1. Ba2Se3S in #1, neutral Se vacancy (V_Se) (site 3 of 3), 36-atom supercell, referenced to the pure elements: r²SCAN+SOC (remark: doubtful: it includes the strain energy of another functional's geometry) formation energy 0.9 eV
2. AgIn6Au5Sn3 intermetallic in #1, neutral antisite Au on the In sublattice (Au_In) (site 5 of 6), 30-atom supercell, referenced to the pure elements: PBEsol formation energy 0.6 eV
3. calcium iron nitride Ca3FeN3 in #176, neutral interstitial Ca (Ca_i), 28-atom supercell, referenced to the pure elements: HSE06 (remark: doubtful: it includes the strain energy of another functional's geometry) formation energy 0.0 eV
4. titanium tungsten silicide Ti3WSi8 in #21, neutral Si vacancy (V_Si) (next to 5 Si, 3 Ti and 2 W), 24-atom supercell, referenced to the pure elements: HSE06 (remark: doubtful: it includes the strain energy of another functional's geometry) formation energy 2.2 eV
5. Ni3AgCu2Sn2 intermetallic in #115, neutral antisite Cu on the Sn sublattice (Cu_Sn), 32-atom supercell, referenced to the pure elements: r²SCAN+rVV10 formation energy 0.6 eV
6. BiIn2SbTe6 in #8, neutral Cu interstitial (Cu_i), 30-atom supercell, referenced to the pure elements: HSE06+D3(BJ) (remark: doubtful: it includes the strain energy of another functional's geometry) formation energy 0.4 eV
7. strontium titanium aluminum oxide Sr3Ti2AlO9 in #164, neutral Ti vacancy (V_Ti), 45-atom supercell, referenced to the pure elements: PBEsol formation energy 16.0 eV
8. CaTi2IrO8 in Cmmm, neutral O vacancy (next to 2 Ti), 24-atom cell, from the pure elements: r2SCAN formation energy 0.7 eV
9. manganese copper tin sulfide Mn3CuSn2S8 in #160, neutral antisite Mn on the Sn sublattice (Mn_Sn) (6-fold site), 28-atom supercell, referenced to the pure elements: MACE-MPA-0 (machine-learned potential) (remark: doubtful: it relaxed to a cell whose proportions differ from the given one's by over 8%) formation energy -0.5 eV
10. Mg9LaRh3 intermetallic in #2, neutral Mg vacancy (V_Mg) (next to 1 La, 6 Mg and 3 Rh), 26-atom supercell, referenced to the pure elements: r2SCAN formation energy 0.9 eV
11. NbWS2Se2 in #156, neutral Nb vacancy (V_Nb) (next to 6 Se), 48-atom supercell, referenced to the pure elements: LDA (remark: doubtful: it includes the strain energy of another functional's geometry) formation energy 4.2 eV
12. HfPtNiZn intermetallic in #119, neutral antisite Ni on the Pt sublattice (Ni_Pt), 32-atom supercell, referenced to the pure elements: rVV10 (remark: doubtful: it includes the strain energy of another functional's geometry) formation energy 0.8 eV
13. Sn5Ge3Si4 in #1, neutral Si vacancy (V_Si) (next to 2 Ge, 1 Si and 1 Sn), 24-atom supercell, referenced to the pure elements: HSE06 (remark: doubtful: it includes the strain energy of another functional's geometry) formation energy 1.7 eV
14. barium copper bismuth oxide Ba2Cu3BiO6 in #123, neutral Bi vacancy (V_Bi), 48-atom supercell, referenced to the pure elements: TM (remark: doubtful: it includes the strain energy of another functional's geometry) formation energy 4.3 eV
15. La2MnPt3As4 in P-4m2, neutral Pt vacancy (4-fold site), 30-atom cell, from the pure elements: vdW-DF-cx (remark: not the ground state; doubtful: it includes the strain energy of another functional's geometry) formation energy 1.0 eV
16. Mg4Rh2PtAu intermetallic in #166, neutral Pt vacancy (V_Pt), 32-atom supercell, referenced to the pure elements: LAK (remark: doubtful: it includes the strain energy of another functional's geometry) formation energy 2.4 eV